Relaxed structures from a DFT study of these cases:
- O on N's site with added H near the interface of pseudomorphic Al0.25Ga0.75N on GaN(0001)
- O on N's site near the interface of pseudomorphic Al0.25Ga0.75N on GaN(0001)

They can include metastable forms and reference structures, such as a clean host or a free molecule. Learned potentials proposed many of the starting structures, and made any amorphous part.

A periodic cell (Al20Ga140HN159O, charge +2), relaxed in r2SCAN:
321
Lattice="12.7344 0 0 0 11.0283 0 0 0 25.7721" pbc="T T T"
N 3.183 1.84 0.671
N 6.368 1.841 0.71
N 9.55 1.84 0.668
N 12.733 1.842 0.716
N 1.589 4.597 0.719
N 4.777 4.597 0.715
N 7.959 4.597 0.711
N 11.143 4.597 0.715
N 3.182 7.358 0.71
N 6.368 7.356 0.665
N 9.55 7.357 0.712
N 12.732 7.356 0.668
N 1.592 10.11 0.713
N 4.773 10.109 0.71
N 7.96 10.11 0.711
N 11.139 10.111 0.713
Ga 1.595 0.922 1.322
Ga 4.773 0.922 1.32
Ga 7.964 0.922 1.323
Ga 11.135 0.923 1.325
Ga 3.184 3.673 1.321
Ga 6.371 3.676 1.329
Ga 9.549 3.672 1.323
Ga 12.731 3.677 1.335
Ga 1.585 6.443 1.319
Ga 4.781 6.443 1.317
Ga 7.953 6.439 1.323
Ga 11.145 6.44 1.324
Ga 3.183 9.194 1.335
Ga 6.367 9.187 1.323
Ga 9.549 9.193 1.337
Ga 12.732 9.188 1.324
N 1.592 0.921 3.293
N 4.777 0.92 3.286
N 7.963 0.922 3.289
N 11.141 0.923 3.295
N 3.187 3.679 3.301
N 6.375 3.675 3.291
N 9.551 3.676 3.292
N 12.731 3.678 3.308
N 1.588 6.445 3.289
N 4.778 6.446 3.284
N 7.957 6.437 3.289
N 11.143 6.438 3.293
N 3.184 9.195 3.297
N 6.368 9.192 3.288
N 9.55 9.193 3.297
N 12.733 9.193 3.291
Ga -0.001 1.833 3.906
Ga 3.188 1.829 3.898
Ga 6.371 1.836 3.91
Ga 9.549 1.839 3.917
Ga 1.588 4.611 3.883
Ga 4.795 4.61 3.879
Ga 7.963 4.6 3.91
Ga 11.133 4.604 3.904
Ga 3.185 7.359 3.909
Ga 6.371 7.36 3.915
Ga 9.547 7.357 3.914
Ga 12.73 7.36 3.916
Ga 1.591 10.108 3.912
Ga 4.779 10.11 3.913
Ga 7.959 10.112 3.914
Ga 11.14 10.111 3.915
N 0.006 1.842 5.9
N 3.191 1.845 5.876
N 6.369 1.837 5.878
N 9.552 1.84 5.882
N 1.591 4.608 5.882
N 4.809 4.618 5.859
N 7.965 4.598 5.879
N 11.142 4.601 5.894
N 3.182 7.355 5.879
N 6.369 7.357 5.88
N 9.549 7.354 5.881
N 12.731 7.359 5.882
N 1.592 10.113 5.882
N 4.775 10.112 5.88
N 7.959 10.111 5.879
N 11.142 10.115 5.881
Ga 3.228 3.708 6.343
Ga 12.729 3.684 6.403
Ga 1.602 0.91 6.498
Ga 4.784 0.916 6.505
Ga 7.96 0.915 6.508
Ga 11.134 0.917 6.507
Ga 6.383 3.67 6.491
Ga 9.544 3.671 6.503
Ga 7.959 6.436 6.507
Ga 11.138 6.449 6.506
Ga 1.587 6.456 6.5
Ga 4.779 6.452 6.495
Ga 3.186 9.195 6.507
Ga 6.37 9.194 6.506
Ga 9.548 9.193 6.508
Ga 12.729 9.199 6.507
H 2.244 3.031 8.034
N 3.01 3.599 8.422
N 1.603 0.939 8.475
N 4.793 0.898 8.47
N 7.961 0.913 8.469
N 11.145 0.934 8.469
O 0 3.688 8.484
N 6.35 3.657 8.46
N 9.551 3.666 8.465
N 4.747 6.414 8.46
N 7.952 6.423 8.467
N 11.144 6.429 8.468
N 1.568 6.455 8.465
N 3.179 9.192 8.471
N 6.367 9.176 8.466
N 9.549 9.189 8.47
N 12.725 9.203 8.468
Ga 6.379 1.816 9.122
Ga 9.541 1.829 9.12
Ga 4.863 4.635 9.133
Ga 7.956 4.594 9.112
Ga 11.056 4.638 9.139
Ga 6.368 7.349 9.11
Ga 3.176 7.367 9.12
Ga 9.535 7.357 9.113
Ga 12.71 7.381 9.121
Ga 1.583 10.094 9.117
Ga 4.788 10.082 9.118
Ga 7.955 10.102 9.114
Ga 11.13 10.107 9.116
Ga 3.238 1.702 9.209
Ga 12.727 1.755 9.152
Ga 1.577 4.716 9.197
N 4.745 4.579 11.043
N 3.185 1.822 11.103
N 6.361 1.827 11.068
N 9.544 1.835 11.062
N 12.731 1.841 11.067
N 1.573 4.599 11.085
N 7.948 4.588 11.059
N 11.136 4.591 11.058
N 3.17 7.345 11.065
N 6.353 7.339 11.054
N 9.542 7.343 11.062
N 12.724 7.354 11.063
N 1.582 10.111 11.065
N 4.772 10.103 11.067
N 7.949 10.103 11.064
N 11.138 10.112 11.065
Ga 1.581 0.905 11.743
Ga 4.79 0.899 11.747
Ga 7.957 0.908 11.721
Ga 11.124 0.914 11.726
Ga 3.171 3.663 11.733
Ga 6.362 3.661 11.709
Ga 9.534 3.665 11.722
Ga 12.712 3.671 11.728
Ga 4.763 6.435 11.719
Ga 7.948 6.429 11.715
Ga 11.133 6.44 11.723
Ga 1.576 6.456 11.742
Ga 3.178 9.19 11.711
Ga 6.363 9.178 11.718
Ga 9.542 9.186 11.706
Ga 12.723 9.192 11.723
N 6.355 3.673 13.64
N 12.724 3.673 13.65
N 3.176 9.187 13.646
N 9.544 9.187 13.643
N 1.613 0.934 13.678
N 4.741 0.93 13.682
N 7.984 0.933 13.668
N 11.106 0.935 13.669
N 3.173 3.637 13.668
N 9.543 3.638 13.666
N 1.552 6.449 13.677
N 4.796 6.443 13.662
N 7.92 6.446 13.663
N 11.166 6.447 13.667
N 6.36 9.148 13.666
N 12.727 9.152 13.669
Al 3.178 1.833 14.291
Ga 6.364 1.835 14.304
Al 9.543 1.835 14.285
Ga 12.724 1.834 14.309
Ga 1.582 4.593 14.306
Ga 4.768 4.592 14.303
Ga 7.949 4.593 14.297
Ga 11.131 4.594 14.304
Al 6.361 7.347 14.281
Ga 3.178 7.351 14.303
Ga 9.541 7.35 14.297
Al 12.723 7.352 14.289
Ga 1.585 10.102 14.305
Ga 4.77 10.1 14.304
Ga 7.952 10.104 14.297
Ga 11.133 10.105 14.3
N 3.177 1.836 16.173
N 9.545 1.836 16.169
N 6.362 1.872 16.247
N 12.728 1.872 16.249
N 1.554 4.575 16.247
N 4.799 4.574 16.245
N 7.921 4.574 16.242
N 11.166 4.575 16.246
N 6.36 7.348 16.167
N 3.178 7.385 16.246
N 9.544 7.385 16.242
N 12.727 7.35 16.172
N 1.617 10.089 16.248
N 4.738 10.087 16.248
N 7.983 10.089 16.243
N 11.105 10.09 16.245
Ga 1.592 0.92 16.862
Ga 4.764 0.92 16.86
Ga 7.96 0.92 16.858
Ga 11.128 0.92 16.86
Ga 3.177 3.666 16.862
Al 6.361 3.674 16.855
Ga 9.543 3.666 16.859
Al 12.727 3.674 16.857
Ga 1.578 6.436 16.861
Ga 4.776 6.435 16.86
Ga 7.946 6.434 16.857
Ga 11.141 6.436 16.86
Al 3.178 9.188 16.856
Ga 6.362 9.179 16.858
Al 9.544 9.188 16.852
Ga 12.727 9.181 16.861
N 6.362 3.675 18.74
N 12.729 3.675 18.741
N 3.178 9.189 18.741
N 9.546 9.189 18.738
N 1.62 0.937 18.81
N 4.737 0.937 18.809
N 7.987 0.937 18.808
N 11.104 0.937 18.809
N 3.178 3.637 18.81
N 9.545 3.637 18.808
N 1.554 6.451 18.809
N 4.803 6.451 18.809
N 7.921 6.451 18.806
N 11.17 6.451 18.809
N 6.362 9.15 18.808
N 12.729 9.151 18.81
Al 3.179 1.837 19.416
Ga 6.363 1.844 19.417
Al 9.546 1.837 19.415
Ga 12.729 1.844 19.418
Ga 1.581 4.591 19.419
Ga 4.776 4.591 19.418
Ga 7.948 4.591 19.417
Ga 11.143 4.591 19.418
Ga 3.179 7.358 19.418
Al 6.363 7.351 19.415
Ga 9.545 7.358 19.416
Al 12.729 7.351 19.416
Ga 1.592 10.105 19.418
Ga 4.765 10.104 19.416
Ga 7.96 10.104 19.416
Ga 11.131 10.105 19.417
N 3.18 1.838 21.303
N 9.547 1.838 21.302
N 6.364 7.352 21.301
N 12.731 7.352 21.303
N 6.364 1.876 21.372
N 12.731 1.876 21.373
N 1.555 4.576 21.373
N 4.804 4.576 21.373
N 7.923 4.576 21.371
N 11.172 4.576 21.372
N 3.18 7.39 21.373
N 9.547 7.39 21.371
N 1.621 10.091 21.373
N 4.739 10.09 21.371
N 7.988 10.09 21.37
N 11.106 10.09 21.372
Ga 1.595 0.923 21.974
Ga 4.765 0.923 21.973
Ga 7.962 0.923 21.972
Ga 11.132 0.923 21.974
Ga 3.18 3.669 21.975
Al 6.364 3.676 21.974
Ga 9.547 3.668 21.973
Al 12.73 3.676 21.976
Ga 1.581 6.437 21.974
Ga 4.779 6.437 21.973
Ga 7.949 6.437 21.972
Ga 11.145 6.437 21.973
Al 3.18 9.191 21.974
Ga 6.364 9.183 21.972
Al 9.547 9.19 21.974
Ga 12.73 9.183 21.973
N 1.624 0.941 23.934
N 4.738 0.94 23.932
N 7.992 0.94 23.93
N 11.106 0.94 23.932
N 3.181 3.638 23.934
N 9.549 3.637 23.932
N 6.365 3.677 23.869
N 12.732 3.677 23.871
N 1.554 6.454 23.933
N 4.808 6.455 23.932
N 7.922 6.454 23.93
N 11.175 6.454 23.932
N 3.181 9.192 23.868
N 6.365 9.152 23.93
N 9.549 9.191 23.868
N 12.732 9.152 23.932
Al 3.182 1.839 24.536
Ga 6.366 1.842 24.523
Al 9.549 1.839 24.536
Ga 12.732 1.843 24.526
Ga 1.586 4.594 24.527
Ga 4.777 4.595 24.525
Ga 7.954 4.595 24.524
Ga 11.143 4.595 24.526
Ga 3.181 7.358 24.523
Al 6.366 7.354 24.534
Ga 9.548 7.358 24.525
Al 12.731 7.354 24.535
Ga 1.593 10.108 24.525
Ga 4.77 10.108 24.524
Ga 7.96 10.108 24.524
Ga 11.136 10.108 24.526

A periodic cell (Al20Ga140HN159O, charge +2), relaxed in r2SCAN:
321
Lattice="12.7344 0 0 0 11.0283 0 0 0 25.7721" pbc="T T T"
N -0.001 1.843 0.737
N 3.189 1.835 0.657
N 6.366 1.842 0.707
N 9.543 1.835 0.657
N 1.586 4.593 0.737
N 4.781 4.598 0.703
N 7.951 4.598 0.703
N 11.146 4.593 0.737
N -0.001 7.359 0.657
N 3.189 7.357 0.703
N 6.366 7.354 0.663
N 9.543 7.357 0.703
N 1.594 10.102 0.703
N 4.775 10.109 0.707
N 7.957 10.109 0.707
N 11.138 10.102 0.703
Ga 1.613 0.911 1.302
Ga 4.776 0.919 1.322
Ga 7.956 0.919 1.322
Ga 11.119 0.911 1.302
Ga 3.201 3.663 1.302
Ga 6.366 3.676 1.332
Ga 9.531 3.664 1.302
Ga 12.733 3.677 1.345
Ga 4.782 6.438 1.323
Ga 7.949 6.438 1.323
Ga 1.59 6.457 1.302
Ga 11.142 6.457 1.302
Ga -0.001 9.19 1.321
Ga 3.188 9.191 1.332
Ga 6.366 9.184 1.324
Ga 9.543 9.191 1.332
N 1.619 0.9 3.267
N 4.776 0.92 3.286
N 7.956 0.92 3.286
N 11.114 0.9 3.267
N 3.213 3.663 3.267
N 6.366 3.673 3.292
N 9.52 3.663 3.267
N 4.778 6.433 3.288
N 7.954 6.433 3.288
N 1.595 6.469 3.267
N 11.136 6.469 3.268
N -0.001 9.194 3.287
N 3.191 9.193 3.293
N 6.366 9.188 3.287
N 9.541 9.193 3.293
N -0.001 3.677 3.417
Ga -0.001 1.728 3.825
Ga 1.687 4.652 3.825
Ga 11.046 4.651 3.826
Ga 3.195 1.832 3.917
Ga 6.366 1.836 3.919
Ga 9.537 1.832 3.917
Ga 4.792 4.599 3.919
Ga 7.941 4.599 3.919
Ga -0.001 7.363 3.917
Ga 3.2 7.366 3.918
Ga 6.366 7.356 3.923
Ga 9.532 7.366 3.919
Ga 1.601 10.093 3.918
Ga 4.782 10.112 3.919
Ga 7.95 10.112 3.919
Ga 11.131 10.093 3.918
Ga 0 3.677 5.708
N 0 1.798 5.836
N 1.627 4.617 5.836
N 11.108 4.616 5.838
N 3.181 1.84 5.879
N 6.366 1.838 5.88
N 9.552 1.84 5.879
N 4.773 4.595 5.881
N 7.96 4.595 5.881
N -0.001 7.352 5.88
N 3.182 7.352 5.881
N 6.366 7.352 5.883
N 9.551 7.352 5.881
N 1.591 10.111 5.881
N 4.776 10.111 5.88
N 7.957 10.111 5.88
N 11.142 10.111 5.881
Ga 1.603 0.916 6.508
Ga 4.78 0.916 6.516
Ga 7.953 0.916 6.516
Ga 11.13 0.916 6.508
Ga 3.193 3.669 6.508
Ga 6.366 3.673 6.513
Ga 9.54 3.669 6.508
Ga 1.59 6.446 6.508
Ga 4.777 6.434 6.516
Ga 7.955 6.435 6.516
Ga 11.142 6.446 6.508
Ga -0.001 9.195 6.515
Ga 3.189 9.193 6.512
Ga 6.366 9.191 6.517
Ga 9.544 9.193 6.512
H 12.731 3.68 7.773
N 1.59 0.927 8.469
N 4.771 0.922 8.472
N 7.962 0.923 8.472
N 11.143 0.928 8.469
N 3.174 3.673 8.469
N 6.366 3.67 8.471
N 9.557 3.673 8.469
N 1.584 6.43 8.469
N 4.773 6.431 8.473
N 7.96 6.431 8.473
N 11.148 6.431 8.469
N -0.001 9.19 8.473
N 3.185 9.194 8.471
N 6.366 9.192 8.472
N 9.547 9.195 8.471
O 12.733 3.678 8.739
Ga 3.192 1.833 9.13
Ga 6.366 1.832 9.12
Ga 9.54 1.833 9.13
Ga 4.795 4.598 9.119
Ga 7.937 4.599 9.119
Ga -0.001 7.36 9.13
Ga 3.2 7.369 9.119
Ga 6.366 7.357 9.116
Ga 9.532 7.37 9.119
Ga 1.6 10.091 9.12
Ga 4.782 10.113 9.119
Ga 7.951 10.113 9.119
Ga 11.132 10.091 9.12
Ga -0.001 1.652 9.214
Ga 1.752 4.689 9.214
Ga 10.978 4.691 9.214
N -0.001 1.83 11.102
N 3.181 1.84 11.07
N 6.366 1.836 11.069
N 9.551 1.84 11.071
N 1.598 4.601 11.101
N 4.77 4.595 11.067
N 7.963 4.595 11.067
N 11.134 4.601 11.102
N 3.18 7.349 11.067
N 9.552 7.349 11.067
N -0.001 7.353 11.071
N 6.366 7.351 11.062
N 1.589 10.114 11.068
N 4.777 10.111 11.068
N 7.956 10.111 11.068
N 11.144 10.114 11.068
Ga 1.61 0.911 11.747
Ga 4.778 0.917 11.723
Ga 7.954 0.917 11.723
Ga 11.122 0.911 11.747
Ga 3.2 3.666 11.746
Ga 6.366 3.674 11.711
Ga 9.531 3.666 11.746
Ga 12.733 3.678 11.731
Ga 4.778 6.435 11.72
Ga 7.954 6.435 11.72
Ga 1.591 6.455 11.747
Ga 11.142 6.456 11.747
Ga -0.001 9.195 11.726
Ga 3.187 9.192 11.711
Ga 6.366 9.188 11.719
Ga 9.545 9.192 11.711
N 6.366 3.677 13.648
N 3.182 9.191 13.648
N 9.55 9.191 13.648
N 1.623 0.937 13.685
N 4.743 0.938 13.672
N 7.989 0.938 13.672
N 11.109 0.937 13.685
N 3.183 3.64 13.684
N 9.548 3.64 13.684
N 12.733 3.677 13.655
N 1.559 6.454 13.684
N 4.804 6.451 13.67
N 7.928 6.451 13.67
N 11.173 6.454 13.685
N 6.366 9.155 13.67
N 12.733 9.156 13.674
Ga -0.001 1.837 14.31
Al 3.187 1.837 14.296
Ga 6.366 1.839 14.3
Al 9.545 1.837 14.296
Ga 1.592 4.597 14.309
Ga 4.778 4.598 14.304
Ga 7.953 4.598 14.305
Ga 11.14 4.597 14.31
Al -0.001 7.357 14.297
Ga 3.187 7.356 14.305
Al 6.366 7.354 14.283
Ga 9.545 7.356 14.305
Ga 1.592 10.106 14.307
Ga 4.775 10.109 14.299
Ga 7.957 10.109 14.299
Ga 11.139 10.106 14.307
N 3.183 1.839 16.179
N 9.549 1.839 16.179
N 6.366 1.875 16.248
N -0.001 7.354 16.18
N 6.366 7.352 16.171
N 4.743 10.092 16.247
N 7.989 10.092 16.247
N -0.001 1.875 16.253
N 1.559 4.578 16.253
N 4.805 4.578 16.25
N 7.926 4.578 16.25
N 11.173 4.578 16.253
N 3.183 7.389 16.25
N 9.549 7.389 16.25
N 1.621 10.092 16.252
N 11.111 10.092 16.252
Ga 1.598 0.923 16.863
Ga 4.769 0.923 16.86
Ga 7.963 0.923 16.86
Ga 11.134 0.923 16.863
Ga 3.183 3.67 16.862
Al 6.366 3.676 16.855
Ga 9.548 3.67 16.862
Al 12.733 3.677 16.86
Ga 1.585 6.438 16.863
Ga 4.782 6.438 16.859
Ga 7.95 6.438 16.859
Ga 11.147 6.439 16.863
Al 3.183 9.191 16.855
Ga 6.366 9.183 16.856
Al 9.548 9.191 16.855
Ga 12.733 9.184 16.864
N 6.366 3.677 18.742
N 12.733 3.677 18.746
N 3.182 9.191 18.742
N 9.549 9.191 18.742
N 1.623 0.939 18.814
N 4.741 0.939 18.811
N 7.991 0.939 18.811
N 11.109 0.939 18.814
N 3.182 3.639 18.813
N 9.55 3.639 18.813
N 1.558 6.452 18.813
N 4.807 6.453 18.811
N 7.925 6.453 18.811
N 11.174 6.452 18.813
N 6.366 9.153 18.807
N 12.733 9.153 18.815
Ga -0.001 1.846 19.419
Al 3.183 1.839 19.416
Ga 6.366 1.845 19.414
Al 9.55 1.839 19.416
Ga 1.585 4.592 19.419
Ga 4.78 4.593 19.416
Ga 7.952 4.593 19.416
Ga 11.147 4.592 19.419
Al -0.001 7.352 19.417
Ga 3.183 7.36 19.416
Al 6.366 7.354 19.412
Ga 9.549 7.36 19.416
Ga 1.597 10.107 19.417
Ga 4.769 10.106 19.414
Ga 7.963 10.106 19.414
Ga 11.135 10.107 19.417
N 3.182 1.839 21.305
N 9.55 1.839 21.306
N -0.001 7.351 21.306
N 6.366 7.354 21.299
N -0.001 1.878 21.377
N 6.366 1.877 21.37
N 1.557 4.576 21.377
N 4.806 4.577 21.372
N 7.926 4.577 21.372
N 11.175 4.576 21.377
N 3.182 7.39 21.372
N 9.55 7.39 21.373
N 1.624 10.092 21.373
N 4.742 10.091 21.369
N 7.99 10.091 21.369
N 11.108 10.092 21.373
Ga 1.596 0.924 21.973
Ga 4.769 0.922 21.968
Ga 7.963 0.922 21.968
Ga 11.136 0.924 21.973
Ga 3.182 3.67 21.973
Al 6.366 3.676 21.969
Ga 9.55 3.671 21.973
Al 12.733 3.677 21.978
Ga 1.585 6.437 21.973
Ga 4.782 6.438 21.968
Ga 7.95 6.438 21.968
Ga 11.147 6.437 21.973
Ga -0.001 9.184 21.967
Al 3.184 9.191 21.969
Ga 6.366 9.184 21.969
Al 9.548 9.191 21.969
N 1.623 0.941 23.936
N 4.741 0.939 23.926
N 7.991 0.939 23.926
N 11.109 0.94 23.936
N 3.181 3.639 23.936
N 9.551 3.639 23.936
N 6.366 3.676 23.863
N 12.733 3.677 23.879
N 1.557 6.451 23.936
N 4.811 6.455 23.926
N 7.921 6.455 23.926
N 11.175 6.451 23.936
N 3.184 9.192 23.863
N 6.366 9.151 23.928
N 9.548 9.192 23.863
N 12.733 9.15 23.925
Ga -0.001 1.843 24.53
Al 3.187 1.837 24.526
Ga 6.366 1.843 24.52
Al 9.546 1.837 24.526
Ga 1.587 4.593 24.53
Ga 4.782 4.597 24.517
Ga 7.95 4.597 24.517
Ga 11.145 4.593 24.53
Al -0.001 7.355 24.526
Ga 3.188 7.359 24.517
Al 6.366 7.354 24.532
Ga 9.544 7.359 24.517
Ga 1.595 10.104 24.517
Ga 4.772 10.108 24.521
Ga 7.959 10.108 24.521
Ga 11.137 10.103 24.517

A periodic cell (Al20Ga140HN159O, charge +2), relaxed in r2SCAN:
321
Lattice="12.7344 0 0 0 11.0283 0 0 0 25.7721" pbc="T T T"
N -0.001 1.84 0.719
N 3.184 1.838 0.665
N 6.366 1.841 0.71
N 9.547 1.838 0.665
N 1.589 4.595 0.718
N 4.778 4.596 0.71
N 7.955 4.596 0.71
N 11.143 4.595 0.719
N 3.185 7.356 0.709
N 6.366 7.353 0.665
N 9.548 7.356 0.711
N 12.733 7.354 0.665
N 1.593 10.107 0.71
N 4.773 10.109 0.71
N 7.959 10.109 0.71
N 11.139 10.107 0.71
Ga 1.601 0.919 1.317
Ga 4.771 0.921 1.323
Ga 7.96 0.921 1.323
Ga 11.131 0.919 1.317
Ga 3.188 3.669 1.317
Ga 6.366 3.676 1.334
Ga 9.544 3.669 1.317
Ga 12.733 3.677 1.335
Ga 1.587 6.442 1.317
Ga 4.781 6.438 1.322
Ga 7.951 6.437 1.323
Ga 11.145 6.442 1.317
Ga 3.185 9.191 1.334
Ga 6.366 9.185 1.324
Ga 9.547 9.191 1.335
Ga 12.733 9.187 1.322
N 1.599 0.914 3.285
N 4.773 0.92 3.288
N 7.958 0.92 3.288
N 11.132 0.915 3.285
N 3.191 3.671 3.285
N 6.366 3.675 3.295
N 9.541 3.671 3.286
N 12.733 3.677 3.319
N 1.591 6.444 3.285
N 4.777 6.435 3.288
N 7.954 6.435 3.289
N 11.141 6.444 3.287
N 3.185 9.191 3.295
N 6.366 9.189 3.288
N 9.546 9.192 3.296
N 12.732 9.189 3.289
Ga 3.188 1.836 3.913
Ga 6.365 1.836 3.913
Ga 9.544 1.835 3.913
Ga 12.733 1.81 3.875
Ga 1.615 4.61 3.875
Ga 4.781 4.599 3.908
Ga 7.952 4.599 3.91
Ga 11.117 4.609 3.873
Ga -0.001 7.356 3.913
Ga 3.189 7.356 3.911
Ga 6.366 7.356 3.918
Ga 9.542 7.357 3.911
Ga 1.593 10.102 3.908
Ga 4.778 10.111 3.913
Ga 7.953 10.111 3.913
Ga 11.139 10.104 3.911
N -0.001 1.822 5.867
N 3.181 1.839 5.884
N 6.365 1.837 5.878
N 9.549 1.838 5.882
N 1.605 4.604 5.867
N 4.779 4.6 5.876
N 7.957 4.597 5.879
N 11.12 4.608 5.876
N -0.001 7.352 5.883
N 3.184 7.351 5.879
N 6.367 7.354 5.881
N 9.547 7.354 5.88
N 1.59 10.102 5.877
N 4.776 10.111 5.878
N 7.955 10.112 5.878
N 11.142 10.109 5.88
Ga 12.719 3.685 6.222
Ga 1.601 0.899 6.489
Ga 4.779 0.916 6.509
Ga 7.951 0.916 6.508
Ga 11.131 0.912 6.497
Ga 3.205 3.678 6.488
Ga 6.367 3.672 6.499
Ga 9.533 3.67 6.492
Ga 1.595 6.446 6.497
Ga 4.778 6.437 6.507
Ga 7.953 6.436 6.506
Ga 11.137 6.451 6.492
Ga 3.19 9.19 6.502
Ga 6.366 9.192 6.509
Ga 9.542 9.194 6.499
Ga 12.731 9.192 6.508
H 1.107 3.039 8.071
O 0.294 3.506 8.366
N 1.593 0.923 8.467
N 4.774 0.92 8.469
N 7.957 0.921 8.469
N 11.12 0.909 8.465
N 3.18 3.672 8.467
N 6.364 3.665 8.463
N 9.547 3.664 8.462
N 4.774 6.43 8.469
N 7.959 6.428 8.47
N 11.149 6.445 8.463
N 1.591 6.459 8.465
N 3.191 9.198 8.465
N 6.366 9.19 8.469
N 9.54 9.195 8.464
N 12.732 9.194 8.471
Ga 3.206 1.825 9.133
Ga 6.366 1.83 9.116
Ga 9.532 1.823 9.128
Ga 4.8 4.598 9.112
Ga 7.915 4.599 9.116
Ga 0.004 7.371 9.128
Ga 3.21 7.382 9.115
Ga 6.364 7.358 9.111
Ga 9.516 7.385 9.116
Ga 1.606 10.086 9.114
Ga 4.785 10.114 9.115
Ga 7.946 10.114 9.114
Ga 11.124 10.08 9.117
Ga 12.704 1.602 9.212
Ga 1.782 4.741 9.212
Ga 10.866 4.755 9.218
N 3.182 1.839 11.07
N 6.365 1.836 11.066
N 9.548 1.836 11.067
N 12.727 1.829 11.088
N 1.596 4.606 11.088
N 4.771 4.596 11.062
N 7.964 4.594 11.063
N 11.139 4.597 11.07
N 9.553 7.347 11.063
N 0.001 7.356 11.067
N 3.182 7.351 11.064
N 6.367 7.35 11.059
N 1.589 10.114 11.063
N 4.777 10.111 11.065
N 7.955 10.109 11.065
N 11.142 10.112 11.066
Ga 1.611 0.91 11.741
Ga 4.78 0.915 11.724
Ga 7.95 0.913 11.722
Ga 11.117 0.908 11.747
Ga 0.004 3.674 11.709
Ga 3.202 3.666 11.74
Ga 6.364 3.672 11.71
Ga 9.527 3.656 11.743
Ga 4.779 6.436 11.719
Ga 7.953 6.435 11.72
Ga 1.592 6.462 11.747
Ga 11.147 6.463 11.743
Ga 0 9.198 11.724
Ga 3.188 9.194 11.71
Ga 6.365 9.187 11.717
Ga 9.543 9.192 11.711
N 6.366 3.677 13.645
N 12.732 3.677 13.634
N 3.181 9.191 13.646
N 9.55 9.19 13.646
N 1.621 0.938 13.677
N 4.743 0.938 13.671
N 7.989 0.937 13.67
N 11.108 0.936 13.681
N 3.182 3.641 13.676
N 9.55 3.64 13.675
N 1.56 6.454 13.68
N 4.805 6.451 13.667
N 7.928 6.45 13.667
N 11.173 6.452 13.676
N 6.366 9.155 13.667
N 12.733 9.156 13.67
Al 3.186 1.837 14.292
Ga 6.366 1.839 14.301
Al 9.545 1.836 14.294
Ga 12.733 1.839 14.305
Ga 1.591 4.596 14.304
Ga 4.778 4.598 14.303
Ga 7.953 4.598 14.303
Ga 11.142 4.595 14.305
Al 0 7.357 14.294
Ga 3.188 7.356 14.304
Al 6.366 7.354 14.283
Ga 9.545 7.354 14.304
Ga 1.592 10.107 14.305
Ga 4.775 10.109 14.299
Ga 7.956 10.108 14.299
Ga 11.139 10.105 14.307
N 3.183 1.839 16.174
N 9.549 1.839 16.175
N 6.366 1.875 16.246
N 12.733 1.876 16.246
N 1.558 4.577 16.245
N 4.805 4.578 16.246
N 7.927 4.578 16.246
N 11.173 4.577 16.246
N 3.183 7.389 16.247
N 6.366 7.352 16.168
N 9.55 7.388 16.247
N 12.733 7.354 16.175
N 1.621 10.092 16.248
N 4.743 10.092 16.245
N 7.989 10.092 16.245
N 11.111 10.091 16.249
Ga 1.597 0.924 16.862
Ga 4.769 0.922 16.86
Ga 7.963 0.922 16.861
Ga 11.134 0.923 16.862
Ga 3.183 3.669 16.861
Al 6.366 3.676 16.855
Ga 9.549 3.669 16.862
Al 12.733 3.677 16.858
Ga 1.585 6.438 16.861
Ga 4.782 6.438 16.86
Ga 7.95 6.438 16.86
Ga 11.147 6.438 16.862
Ga -0.001 9.184 16.864
Al 3.183 9.191 16.856
Ga 6.366 9.183 16.858
Al 9.548 9.191 16.856
N 6.366 3.677 18.74
N 12.733 3.677 18.742
N 3.182 9.191 18.74
N 9.549 9.191 18.74
N 1.623 0.939 18.81
N 4.741 0.939 18.809
N 7.991 0.939 18.809
N 11.109 0.939 18.81
N 3.182 3.639 18.809
N 9.55 3.639 18.81
N 1.558 6.452 18.809
N 4.807 6.453 18.809
N 7.925 6.453 18.808
N 11.174 6.452 18.81
N 6.366 9.153 18.807
N 12.733 9.153 18.811
Ga -0.001 1.846 19.419
Al 3.183 1.839 19.416
Ga 6.366 1.845 19.417
Al 9.549 1.839 19.416
Ga 1.585 4.592 19.419
Ga 4.78 4.593 19.417
Ga 7.952 4.592 19.418
Ga 11.147 4.592 19.42
Al -0.001 7.352 19.417
Ga 3.183 7.36 19.417
Al 6.366 7.353 19.415
Ga 9.549 7.36 19.418
Ga 1.597 10.107 19.418
Ga 4.769 10.106 19.417
Ga 7.963 10.106 19.417
Ga 11.135 10.106 19.418
N 3.182 1.839 21.302
N 9.55 1.839 21.303
N -0.001 7.352 21.303
N 6.366 7.353 21.301
N -0.001 1.877 21.374
N 6.366 1.877 21.371
N 1.558 4.577 21.373
N 4.807 4.577 21.371
N 7.925 4.577 21.372
N 11.174 4.577 21.374
N 3.182 7.391 21.372
N 9.55 7.39 21.372
N 1.623 10.091 21.372
N 4.742 10.091 21.371
N 7.99 10.091 21.371
N 11.108 10.091 21.372
Ga 1.597 0.924 21.974
Ga 4.768 0.923 21.972
Ga 7.964 0.923 21.972
Ga 11.135 0.923 21.974
Ga 3.182 3.669 21.974
Al 6.366 3.676 21.973
Ga 9.549 3.669 21.974
Al 12.733 3.677 21.977
Ga 1.584 6.437 21.974
Ga 4.781 6.438 21.972
Ga 7.951 6.438 21.972
Ga 11.148 6.437 21.974
Al 3.183 9.191 21.973
Ga 6.366 9.183 21.972
Al 9.549 9.191 21.974
Ga 12.733 9.184 21.973
N 1.625 0.94 23.933
N 4.74 0.939 23.93
N 7.992 0.94 23.93
N 11.107 0.94 23.933
N 3.182 3.637 23.933
N 9.55 3.637 23.933
N 6.366 3.676 23.867
N 12.733 3.677 23.872
N 1.556 6.453 23.933
N 4.809 6.454 23.93
N 7.923 6.454 23.93
N 11.175 6.453 23.933
N 3.183 9.191 23.867
N 6.366 9.151 23.93
N 9.549 9.191 23.867
N 12.733 9.151 23.93
Ga -0.001 1.842 24.527
Al 3.184 1.838 24.533
Ga 6.366 1.843 24.524
Al 9.548 1.838 24.534
Ga 1.587 4.594 24.527
Ga 4.779 4.595 24.523
Ga 7.953 4.594 24.523
Ga 11.144 4.594 24.527
Al -0.001 7.353 24.533
Ga 3.184 7.357 24.523
Al 6.366 7.353 24.534
Ga 9.548 7.357 24.524
Ga 1.595 10.106 24.523
Ga 4.771 10.108 24.524
Ga 7.961 10.108 24.524
Ga 11.137 10.106 24.523
